Simulation summary

LDA run on Sn2Si5C6Ge in Cm finished: density of states N(E) averaged over approximately E_F ± 0.4 eV = 0.099 states/eV per atom